Relaxed structures from a DFT study of interstitial O near the interface of amorphous Al2O3 on amorphous InGaZn4O7

They can include metastable forms and reference structures, such as a clean host or a free molecule. Learned potentials proposed many of the starting structures, and made any amorphous part.

A periodic cell (Al52Ga11In11O156Zn44, charge -2), relaxed in HSE06:
274
Lattice="11 0 0 0 11 0 0 0 25.5228" pbc="T T T"
Al 3.625 1.363 -0.001
Zn 3.581 4.407 0.045
Zn 0.558 1.352 0.178
O 5.523 3.882 0.173
O 8.572 7.774 0.172
Al 10.688 4.612 0.333
Zn 2.249 6.974 0.336
Zn 10.527 7.919 0.448
Zn 5.09 8.642 0.356
Ga 6.658 0.508 0.495
O 7.023 9.742 0.559
In 7.582 5.838 0.658
O 3.203 8.849 0.755
Zn 8.623 2.296 1.442
O 2.991 5.628 1.421
O 6 7.21 1.416
O 3.953 1.861 1.668
O 10.436 1.551 1.821
O 6.876 1.357 2.105
O 7.764 3.986 2.05
O 10.861 4.496 2.114
O 0.855 7.608 2.096
In 7.739 8.46 2.096
In 5.71 3.189 2.271
Zn 4.458 6.521 2.385
O 8.633 6.587 2.539
Zn 1.359 5.717 2.568
Zn 2.358 8.914 2.592
Zn 10.74 10.887 2.807
O 9.523 9.365 2.928
O 1.682 10.698 2.924
Ga 3.042 0.963 3.019
Zn 0.321 2.797 3.14
O 4.824 4.856 3.305
Zn 10.462 7.692 3.538
In 8.91 4.825 3.635
O 3.77 7.917 3.606
O 6.933 9.581 3.616
O 4.382 0.026 3.829
O 2.167 2.454 3.76
Zn 6.289 0.646 3.86
O 5.606 2.536 4.34
O 1.929 5.472 4.444
Zn 5.283 8.906 4.441
Ga 8.612 10.001 4.572
O 10.168 3.369 4.661
In 3.374 3.859 4.674
O 10.242 0.147 4.772
Zn 5.718 5.673 4.833
O 0.854 8.347 4.87
O 9.937 6.271 4.994
Zn 2.562 7.34 5.06
O 7.556 5.016 5.278
O 7.66 0.409 5.359
Zn 0.878 10.254 5.361
O 6.274 7.341 5.547
Zn 4.214 0.42 5.722
In 0.343 4.808 5.719
O 8.872 8.584 5.715
Zn 9.388 1.547 5.927
Ga 8.044 6.844 5.905
O 4.644 4.581 6.083
O 2.368 0.178 6.19
In 6.431 3.184 6.199
O 5.099 9.731 6.176
O 1.77 3.546 6.592
In 10.646 7.864 6.609
O 3.2 7.779 6.818
Zn 6.607 10.809 6.916
O 5.334 1.44 6.98
Zn 1.505 1.635 7.015
O 8.17 2.439 7.168
Zn 5.271 8.147 7.266
O 0.485 6.113 7.409
O 0.634 9.479 7.387
Zn 2.695 9.585 7.493
O 10.672 1.463 7.557
O 8.697 6.912 7.706
Zn 4.699 5.095 7.989
O 6.272 4.037 8.199
Zn 2.295 6.761 8.169
O 6.694 9.635 8.444
Ga 1.965 3.815 8.477
O 5.597 6.758 8.547
Zn 4.263 1.176 8.581
Zn 9.724 2.834 8.591
Zn 10.965 10.823 8.602
O 2.543 2.08 8.783
Zn 7.028 2.391 8.866
O 3.058 5.145 8.887
Zn 7.307 5.591 8.906
O 3.808 10.297 8.919
Zn 10.265 5.668 9.02
In 8.216 8.472 9.147
O 0.402 3.944 9.419
O 8.796 4.428 9.403
O 9.439 10.072 9.628
O 2.267 7.764 9.759
O 5.706 1.383 9.923
O 8.595 1.997 10.122
Zn 5.654 10.2 10.13
O 1.114 10.922 10.162
O 10.468 7.08 10.305
O 7.515 7.029 10.426
Zn 5.449 7.164 10.445
In 2.802 9.563 10.679
Ga 8.543 0.304 10.817
In 2.136 1.649 10.86
Ga 1.143 7.188 11.068
Ga 8.463 3.635 11.207
O 4.715 8.779 11.236
Zn 10.732 9.765 11.248
O 3.674 3.138 11.288
Ga 5.399 2.447 11.416
O 6.643 3.861 11.418
Zn 0.425 4.367 11.436
O 7.174 10.298 11.362
O 3.327 0.241 11.803
Zn 8.973 6.932 11.763
O 9.632 4.913 11.924
O 1.198 8.765 12.005
O 9.836 0.253 12.115
O 0.752 2.577 12.084
Zn 3.527 4.885 12.081
O 1.688 5.737 12.098
O 5.005 6.117 12.064
O 9.404 8.667 12.608
O 8.634 2.559 12.895
Zn 6.556 5.301 12.855
O 5.444 1.581 13.037
Ga 10.306 1.763 12.951
Zn 4.676 7.825 13.054
Zn 7.733 9.575 13.079
Al 4.028 0.519 13.364
O 8.06 6.351 13.58
Zn 0.013 8.695 13.694
Zn 9.854 5.43 13.872
O 2.929 7.512 13.905
O 3.204 4.535 14.125
Al 1.901 5.949 14.132
Zn 1.714 2.848 14.152
Zn 4.622 2.988 14.238
O 6.301 8.311 14.151
O 3.14 1.621 14.322
O 0.619 4.526 14.325
O 4.214 9.982 14.293
O 0.267 6.948 14.447
O 6.417 4.102 14.46
O 0.06 1.596 14.565
Ga 7.972 3.068 14.558
O 1.243 9.848 14.711
O 7.23 10.574 14.697
Al 2.793 8.974 14.884
Al 7.599 7.362 14.979
O 9.278 4.106 15.177
Al 5.743 9.761 15.272
Al 0.418 0.194 15.542
O 8.911 8.08 15.888
Al 8.136 0.171 16.029
O 7.879 1.88 15.98
Al 10.905 3.96 15.96
O 9.789 10.574 16.016
Al 6.028 4.794 16.135
O 4.537 5.745 16.125
O 2.043 6.053 16.078
O 1.777 3.348 16.213
O 4.728 3.253 16.218
Al 3.196 4.451 16.173
Al 0.425 6.77 16.219
O 7.055 6.326 16.294
O 3.169 8.563 16.546
O 5.303 0.178 16.582
O 6.181 8.858 16.748
O 10.315 5.597 16.832
O 1.104 0.552 17.027
Al 9.805 9.073 16.955
O 0.403 8.324 17.081
Al 4.772 1.764 17.162
O 7.385 4.122 17.186
O 10.613 2.874 17.304
Al 3.548 6.526 17.435
Al 1.454 2.17 17.512
Al 8.608 5.413 17.471
Al 7.75 2.461 17.669
Al 1.987 8.786 17.816
O 7.692 10.968 17.773
Al 6.492 7.486 17.856
O 3.242 1.638 17.985
O 3.221 4.775 17.999
Al 6.027 10.224 17.982
O 6.088 2.269 18.34
O 5.05 6.681 18.515
O 7.824 6.588 18.615
O 2.442 7.294 18.614
O 9.541 9.475 18.682
O 8.921 1.916 18.907
O 2.197 10.094 18.92
O 1.274 2.957 19.128
Al 10.342 3.14 19.052
O 9.222 4.555 19.062
Al 8.964 0.156 19.22
O 6.134 8.871 19.168
O 5.005 0.091 19.332
Al 3.251 0.455 19.268
Al 2.578 4.203 19.509
Al 5.706 3.13 19.809
O 6.466 4.697 20.089
O 1.191 5.347 20.079
Al 8.259 5.607 20.119
Al 5.231 5.965 20.108
Al 10.031 8.516 20.063
O 3.955 3.122 20.19
O 0.75 8.443 20.23
O 10.676 0.288 20.298
Al 2.051 7.009 20.327
O 9.406 6.987 20.471
Al 1.18 10.183 20.47
Al 5.088 8.666 20.579
O 7.779 10.934 20.564
O 3.619 5.598 20.671
Al 6.082 0.351 20.787
O 2.439 0.465 20.858
O 10.514 3.067 20.941
O 3.362 8.349 20.989
O 5.889 2.049 21.201
O 5.879 7.181 21.234
Al 0.609 4.369 21.393
O 9.481 9.202 21.626
Al 10.752 1.476 21.674
O 5.348 10.015 21.675
Al 4.238 2.636 21.91
O 8.4 5.553 22.009
O 2.211 3.785 22.072
O 1.871 6.663 22.142
Al 9.04 7.311 22.173
Al 8.419 10.536 22.225
O 0.936 10.114 22.413
O 9.252 1.167 22.55
Al 3.3 5.356 22.517
Al 2.337 0.35 22.638
Al 3.011 8.076 22.748
O 3.952 1.165 22.851
O 4.725 4.088 22.857
O 1.055 1.665 22.953
O 10.823 4.82 22.953
O 7.66 7.914 23.039
O 6.873 0.32 23.07
Al 5.994 7.224 23.099
O 4.231 6.834 23.198
Al 8.984 4.596 23.325
O 10.45 7.511 23.256
O 7.573 3.397 23.409
Al 10.622 9.318 23.39
Al 5.097 10.581 23.389
O 3.282 9.841 23.477
Al 7.913 1.678 23.57
Al 0.832 6.378 23.636
Al 1.629 3.313 23.779
O 8.986 9.959 23.888
Al 6.06 4.223 24.018
O 2.287 5.127 24.102
O 5.775 8.873 24.088
O 6.544 5.883 24.234
O 1.941 7.888 24.205
Al 7.718 8.905 24.546
O 2.995 2.771 24.776
Al 2.125 9.576 24.983
O 5.056 0.408 25.095
O 0.387 3.188 25.11
O 9.087 4.77 25.107
O 0.304 9.538 25.102
O 8.034 1.498 25.29
O 2.176 0.341 25.407
O 0.347 6.174 25.41

A periodic cell (Al52Ga11In11O156Zn44, charge -2), relaxed in HSE06:
274
Lattice="11 0 0 0 11 0 0 0 25.5228" pbc="T T T"
Al 3.639 1.364 0.003
Zn 3.584 4.414 0.039
Zn 0.568 1.346 0.178
O 5.53 3.897 0.169
O 8.574 7.769 0.168
Al 10.706 4.601 0.326
Zn 2.246 6.997 0.361
Zn 10.529 7.917 0.431
Zn 5.096 8.642 0.356
Ga 6.669 0.512 0.495
O 7.033 9.746 0.559
In 7.585 5.834 0.662
O 3.213 8.858 0.761
Zn 8.626 2.305 1.438
O 2.993 5.63 1.418
O 6.004 7.21 1.416
O 3.958 1.868 1.669
O 10.437 1.554 1.813
O 6.878 1.364 2.104
O 7.762 3.991 2.054
O 10.871 4.488 2.106
O 0.862 7.611 2.09
In 7.741 8.459 2.094
In 5.709 3.195 2.269
Zn 4.457 6.527 2.383
O 8.639 6.589 2.537
Zn 1.358 5.715 2.566
Zn 2.358 8.925 2.596
Zn 10.735 10.889 2.801
O 9.52 9.366 2.922
O 1.677 10.707 2.916
Ga 3.038 0.969 3.016
Zn 0.316 2.797 3.14
O 4.822 4.862 3.303
Zn 10.46 7.693 3.53
In 8.903 4.83 3.641
O 3.765 7.92 3.606
O 6.927 9.584 3.608
O 4.375 0.031 3.826
O 2.162 2.458 3.757
Zn 6.28 0.651 3.857
O 5.595 2.542 4.337
O 1.925 5.478 4.442
Zn 5.278 8.913 4.438
Ga 8.603 10.006 4.564
O 10.159 3.373 4.658
In 3.368 3.865 4.667
O 10.229 0.154 4.763
Zn 5.706 5.685 4.833
O 0.847 8.354 4.863
O 9.936 6.274 4.99
Zn 2.555 7.347 5.06
O 7.545 5.03 5.277
O 7.648 0.411 5.354
Zn 0.862 10.26 5.361
O 6.258 7.352 5.548
Zn 4.197 0.425 5.72
In 0.337 4.814 5.718
O 8.862 8.586 5.704
Zn 9.37 1.555 5.918
Ga 8.027 6.855 5.906
O 4.63 4.591 6.078
O 2.351 0.187 6.188
In 6.412 3.193 6.197
O 5.083 9.739 6.17
O 1.759 3.553 6.592
In 10.634 7.867 6.602
O 3.182 7.788 6.82
Zn 6.591 10.82 6.912
O 5.314 1.448 6.982
Zn 1.487 1.644 7.012
O 8.145 2.442 7.159
Zn 5.252 8.161 7.269
O 0.47 6.119 7.41
O 0.613 9.488 7.378
O 10.651 1.476 7.545
Zn 2.672 9.594 7.494
O 8.681 6.925 7.703
Zn 4.673 5.1 7.986
O 6.246 4.042 8.195
Zn 2.277 6.771 8.173
O 6.667 9.641 8.436
Ga 1.941 3.824 8.479
O 5.569 6.764 8.544
Zn 4.234 1.185 8.58
Zn 9.692 2.845 8.576
Zn 10.939 10.835 8.59
O 2.516 2.089 8.784
Zn 6.99 2.392 8.861
O 3.036 5.152 8.89
Zn 7.278 5.603 8.902
O 3.786 10.306 8.918
Zn 10.238 5.68 9.017
In 8.192 8.486 9.142
O 0.375 3.952 9.416
O 8.768 4.441 9.386
O 9.416 10.085 9.615
O 2.245 7.773 9.763
O 5.668 1.392 9.931
O 8.563 2.006 10.097
Zn 5.632 10.212 10.126
O 1.09 10.929 10.147
O 10.444 7.093 10.303
O 7.484 7.043 10.417
Zn 5.417 7.175 10.442
In 2.778 9.577 10.68
Ga 8.525 0.321 10.81
In 2.092 1.658 10.86
Ga 1.117 7.202 11.07
Ga 8.421 3.644 11.188
O 4.69 8.794 11.232
Zn 10.707 9.77 11.234
O 3.63 3.146 11.293
O 7.158 10.309 11.346
Ga 5.358 2.458 11.424
O 6.6 3.874 11.406
Zn 0.387 4.38 11.426
O 3.273 0.253 11.819
Zn 8.939 6.956 11.753
O 9.591 4.924 11.9
O 1.177 8.781 12.005
O 9.831 0.271 12.095
O 0.712 2.593 12.092
Zn 3.492 4.895 12.073
O 1.657 5.746 12.098
O 4.964 6.128 12.06
O 9.389 8.688 12.595
O 8.562 2.534 12.845
Zn 6.524 5.319 12.849
Ga 10.252 1.784 12.95
O 5.384 1.597 13.051
Zn 4.648 7.84 13.052
Zn 7.706 9.583 13.064
Al 3.963 0.541 13.384
O 8.017 6.39 13.56
Zn 10.991 8.734 13.695
Zn 9.826 5.481 13.83
O 2.899 7.527 13.9
Zn 1.649 2.88 14.117
O 3.143 4.521 14.139
Al 1.861 5.964 14.126
O 6.27 8.345 14.122
O 3.062 1.641 14.341
Zn 4.576 2.996 14.257
O 0.58 4.552 14.33
O 4.18 10.011 14.311
O 6.361 4.114 14.442
O 0.239 6.976 14.429
Ga 7.903 3.058 14.511
O 10.992 1.635 14.577
O 1.228 9.884 14.723
O 7.226 10.581 14.68
Al 2.77 8.986 14.888
O 9.228 4.117 15.029
Al 7.555 7.39 14.972
Al 5.73 9.787 15.261
Al 0.381 0.228 15.541
O 7.855 1.883 15.947
Al 10.774 3.942 15.931
O 8.883 8.08 15.89
Al 8.115 0.177 16.026
O 9.776 10.573 16.004
Al 6.005 4.824 16.123
O 4.478 5.726 16.102
O 2.005 6.057 16.069
O 4.693 3.254 16.228
Al 3.12 4.454 16.153
Al 0.391 6.777 16.197
O 1.621 3.354 16.263
O 6.934 6.395 16.266
O 3.143 8.557 16.542
O 5.359 0.194 16.578
O 6.149 8.863 16.728
O 10.28 5.608 16.805
O 1.018 0.635 17.043
Al 9.774 9.077 16.958
O 7.418 4.2 17.129
O 0.383 8.322 17.074
Al 4.94 1.795 17.186
O 10.025 3.035 17.268
Al 3.533 6.508 17.421
Al 1.7 2.111 17.506
Al 8.109 2.62 17.582
Al 8.657 5.408 17.553
Al 6.471 7.464 17.809
Al 1.97 8.756 17.818
O 7.747 10.878 17.763
O 3.356 1.597 17.98
O 3.175 4.751 17.978
Al 6.068 10.207 17.971
O 6.259 2.312 18.301
O 5.042 6.641 18.493
O 7.82 6.602 18.608
O 2.443 7.273 18.612
O 9.584 9.461 18.7
O 2.217 10.095 18.884
O 8.941 1.866 19.024
O 1.21 2.962 18.979
Al 10.319 3.123 19.069
O 6.114 8.843 19.146
Al 8.965 0.12 19.222
O 9.198 4.564 19.152
O 5.079 0.106 19.325
Al 3.329 0.399 19.268
Al 2.57 4.201 19.504
Al 5.788 3.118 19.763
O 6.477 4.711 20.105
O 1.188 5.329 20.07
Al 5.227 5.957 20.097
Al 10.062 8.516 20.083
O 3.996 3.122 20.154
Al 8.219 5.64 20.157
O 0.783 8.431 20.221
O 10.727 0.259 20.323
Al 2.07 6.994 20.326
O 9.393 7.006 20.486
Al 1.217 10.173 20.464
Al 5.107 8.655 20.578
O 7.805 10.864 20.579
O 3.61 5.597 20.657
Al 6.129 0.342 20.8
O 2.495 0.439 20.84
O 10.579 3.054 20.937
O 3.377 8.345 20.984
O 5.939 2.051 21.177
O 5.891 7.167 21.226
Al 0.604 4.393 21.411
Al 10.776 1.463 21.671
O 9.544 9.203 21.66
O 5.359 10.01 21.668
Al 4.305 2.629 21.874
O 8.393 5.576 22.039
O 2.209 3.792 22.052
O 1.875 6.657 22.139
Al 9.057 7.319 22.195
Al 8.449 10.523 22.239
O 0.994 10.086 22.417
O 9.272 1.166 22.549
Al 3.308 5.348 22.509
Al 2.378 0.341 22.623
Al 3.021 8.077 22.745
O 3.991 1.167 22.824
O 4.74 4.086 22.837
O 1.092 1.647 22.941
O 10.813 4.833 22.957
O 7.665 7.945 23.024
O 6.89 0.319 23.059
Al 6.007 7.225 23.093
O 4.242 6.829 23.184
Al 8.982 4.605 23.339
O 10.465 7.507 23.28
O 7.58 3.398 23.408
Al 10.648 9.318 23.383
Al 5.115 10.579 23.385
O 3.312 9.843 23.482
Al 7.929 1.679 23.564
Al 0.851 6.374 23.646
Al 1.659 3.292 23.765
O 9.007 9.962 23.904
Al 6.066 4.229 24.012
O 2.297 5.114 24.09
O 5.785 8.871 24.09
O 6.561 5.888 24.228
O 1.964 7.883 24.209
Al 7.728 8.911 24.548
O 3.026 2.767 24.763
Al 2.142 9.58 24.979
O 5.07 0.414 25.091
O 0.408 3.18 25.093
O 9.095 4.761 25.119
O 0.323 9.538 25.1
O 8.041 1.502 25.286
O 2.192 0.344 25.411
O 0.363 6.167 25.414

A periodic cell (Al52Ga11In11O156Zn44, charge +2), relaxed in HSE06:
274
Lattice="11 0 0 0 11 0 0 0 25.5228" pbc="T T T"
O 2.216 0.316 0.012
Al 3.654 1.349 0.009
Zn 3.602 4.367 0.033
O 5.537 3.862 0.149
Zn 0.577 1.321 0.154
O 8.595 7.78 0.211
Al 10.724 4.586 0.31
Zn 2.352 6.913 0.255
Zn 10.567 7.903 0.37
Zn 5.122 8.667 0.369
Ga 6.681 0.514 0.488
In 7.604 5.856 0.626
O 7.037 9.746 0.6
O 3.231 8.82 0.763
Zn 8.643 2.333 1.377
O 3.021 5.601 1.422
O 6.055 7.221 1.432
O 3.984 1.881 1.67
O 10.442 1.57 1.813
O 7.777 4.02 2.014
O 6.905 1.372 2.102
O 10.875 4.49 2.098
O 0.852 7.618 2.079
In 7.748 8.469 2.139
In 5.743 3.204 2.224
Zn 4.488 6.533 2.34
Zn 1.365 5.732 2.517
O 8.726 6.628 2.615
Zn 2.346 8.889 2.556
Zn 10.628 10.918 2.768
Ga 3.051 0.971 2.974
O 1.651 10.702 2.994
Zn 0.344 2.819 3.13
O 9.5 9.365 3.071
O 4.906 4.89 3.277
Zn 10.454 7.66 3.448
In 8.936 4.812 3.588
O 3.795 7.909 3.588
O 6.957 9.553 3.718
O 4.376 0.009 3.809
Zn 6.302 0.647 3.824
O 2.18 2.439 3.775
O 5.539 2.526 4.315
O 1.914 5.481 4.428
Zn 5.214 8.998 4.396
In 3.432 3.891 4.545
O 10.208 3.468 4.654
Ga 8.622 10.015 4.696
O 10.243 0.186 4.799
Zn 5.779 5.742 4.806
O 0.968 8.434 4.789
Zn 2.638 7.298 5.039
Zn 1.065 10.401 4.967
O 9.904 6.446 5.112
O 7.588 4.966 5.254
O 7.613 0.431 5.4
O 6.417 7.351 5.63
Zn 4.143 0.483 5.674
In 0.36 4.849 5.746
Ga 8.153 6.741 5.929
Zn 9.373 1.519 5.982
O 4.628 4.657 6.001
In 6.402 3.187 6.125
O 2.315 0.168 6.208
O 8.928 8.803 6.155
O 4.924 9.696 6.184
In 10.891 7.981 6.49
O 1.713 3.557 6.666
O 3.206 7.663 6.843
Zn 6.424 10.842 6.848
O 5.238 1.466 6.978
Zn 1.458 1.656 6.98
O 8.157 2.488 7.159
Zn 5.264 8.058 7.215
O 0.433 6.17 7.442
Zn 2.796 9.559 7.421
O 10.654 1.427 7.598
O 8.534 6.807 7.801
O 0.81 9.254 7.766
Zn 4.556 5.05 7.894
O 6.137 3.976 8.119
Zn 2.202 6.769 8.218
In 8.416 8.822 8.312
O 6.611 9.667 8.371
Ga 1.878 3.791 8.532
Zn 4.186 1.172 8.609
Zn 9.687 2.865 8.556
Zn 7.157 5.544 8.633
O 5.517 6.708 8.623
Zn 0.115 10.832 8.625
Zn 6.937 2.342 8.773
O 2.478 2.075 8.892
O 2.997 5.118 8.939
O 3.812 10.274 8.944
Zn 10.188 5.76 9.043
O 8.659 4.55 9.349
O 0.274 3.966 9.407
O 9.434 10.123 9.526
O 5.674 1.375 9.92
O 2.601 7.578 9.94
O 8.527 2.057 10.07
Zn 5.666 10.111 10.115
Zn 4.578 7.048 10.29
O 1.123 10.924 10.283
O 10.585 6.938 10.519
O 7.803 7.85 10.643
Ga 8.488 0.323 10.685
O 7.294 6.759 10.734
In 2.821 9.625 10.707
In 2.122 1.644 10.984
Ga 8.361 3.71 11.025
Ga 1.279 7.156 11.139
O 4.717 8.758 11.251
Zn 10.682 9.773 11.253
Ga 5.391 2.375 11.431
Zn 0.357 4.354 11.401
O 7.113 10.422 11.387
O 3.689 3.062 11.473
O 6.591 3.804 11.466
O 3.477 0.283 11.842
O 9.547 4.802 11.912
O 9.723 0.308 12.021
O 1.252 8.796 11.962
O 0.678 2.59 12.125
O 4.906 6.091 12.055
Zn 3.472 4.818 12.151
O 1.672 5.662 12.168
Zn 9.602 6.802 12.393
O 9.504 8.717 12.694
Zn 6.448 5.245 12.865
Ga 10.202 1.748 12.986
Zn 4.785 7.855 13.03
Zn 7.812 9.631 13.024
O 8.56 2.649 13.124
O 5.608 1.572 13.196
Al 4.069 0.488 13.458
O 8.06 6.116 13.7
Zn 0.2 8.812 13.683
Zn 9.199 4.526 13.873
O 2.989 7.496 13.906
Al 1.871 6.064 14.073
O 0.191 6.893 14.101
O 6.472 8.354 14.089
Ga 7.107 2.258 14.209
Zn 1.496 2.713 14.204
O 2.867 4.462 14.161
O 3.12 1.628 14.299
Zn 4.363 3.101 14.308
O 0.138 1.231 14.4
O 6.24 3.99 14.412
O 4.294 9.943 14.364
O 10.856 3.984 14.485
O 7.277 10.73 14.616
O 1.387 9.755 14.868
Al 7.635 7.294 15.004
Al 2.921 8.879 14.986
Al 5.877 9.79 15.261
Al 0.415 0.058 15.606
O 9.135 7.84 15.832
O 7.875 1.892 15.868
O 1.554 5.832 15.88
Al 10.975 6.849 15.9
O 4.335 5.716 16.039
O 9.768 10.43 15.978
Al 8.184 0.185 16.051
Al 5.922 4.791 16.11
Al 0.014 4.073 16.215
Al 2.978 4.498 16.172
O 6.786 6.413 16.231
O 1.65 3.241 16.275
O 4.661 3.258 16.27
O 5.409 0.184 16.568
O 3.219 8.325 16.615
O 10.072 5.562 16.655
O 6.428 8.908 16.698
O 7.44 4.208 17.009
O 0.381 8.235 17.007
Al 9.779 8.995 17.004
O 0.904 0.607 17.111
Al 4.936 1.781 17.215
O 9.991 3.093 17.244
Al 8.083 2.621 17.537
Al 3.622 6.523 17.503
Al 1.7 2.021 17.563
Al 8.622 5.352 17.636
Al 6.48 7.461 17.812
Al 1.937 8.622 17.835
O 7.797 10.933 17.768
O 3.071 4.799 17.945
O 3.352 1.515 17.97
Al 6.137 10.234 17.992
O 6.28 2.353 18.267
O 5.112 6.532 18.482
O 7.834 6.612 18.593
O 2.471 7.204 18.661
O 9.552 9.416 18.701
O 2.244 10.022 18.821
O 1.187 2.975 18.948
O 8.943 1.873 18.986
Al 10.296 3.103 19.093
O 6.004 8.81 19.08
Al 9.01 0.128 19.245
O 9.185 4.557 19.18
O 5.14 0.136 19.316
Al 3.372 0.302 19.251
Al 2.564 4.217 19.508
Al 5.81 3.121 19.761
O 4.009 3.148 20.106
O 6.508 4.71 20.115
O 1.175 5.307 20.088
Al 5.244 5.937 20.138
Al 10.047 8.495 20.099
Al 8.211 5.636 20.205
O 0.771 8.403 20.163
O 10.72 0.239 20.281
Al 2.058 6.967 20.356
Al 1.222 10.137 20.422
O 9.37 6.996 20.507
Al 5.082 8.651 20.585
O 7.812 10.841 20.564
O 3.611 5.598 20.659
O 2.497 0.401 20.785
Al 6.153 0.357 20.854
O 10.588 3.02 20.938
O 3.354 8.348 20.988
O 5.941 2.072 21.17
O 5.898 7.178 21.225
Al 0.612 4.357 21.423
Al 10.788 1.424 21.669
O 9.553 9.191 21.67
O 5.344 10.003 21.657
Al 4.287 2.644 21.849
O 2.231 3.767 22.051
O 8.394 5.567 22.066
O 1.872 6.646 22.151
Al 9.055 7.306 22.224
Al 8.447 10.503 22.237
O 0.995 10.068 22.365
O 9.279 1.141 22.532
Al 3.32 5.348 22.521
Al 2.392 0.317 22.572
Al 3.01 8.086 22.748
O 3.992 1.158 22.775
O 4.747 4.094 22.821
O 1.109 1.611 22.932
O 6.881 0.328 23.003
O 10.826 4.814 22.961
Al 6.005 7.236 23.11
O 7.669 7.933 23.053
O 4.24 6.846 23.186
Al 8.999 4.579 23.342
O 10.464 7.504 23.303
O 7.593 3.39 23.403
Al 10.652 9.325 23.369
Al 5.109 10.581 23.378
Al 7.935 1.671 23.539
O 3.299 9.858 23.492
Al 0.843 6.36 23.639
Al 1.671 3.262 23.76
O 9.001 9.961 23.908
Al 6.076 4.22 23.996
O 2.318 5.104 24.097
O 5.795 8.89 24.101
O 6.543 5.886 24.24
O 1.954 7.893 24.206
Al 7.738 8.91 24.571
O 3.032 2.732 24.749
Al 2.152 9.579 24.999
O 5.086 0.415 25.08
O 0.415 3.156 25.084
O 9.111 4.759 25.118
O 0.33 9.568 25.084
O 8.05 1.485 25.263
O 0.396 6.149 25.415
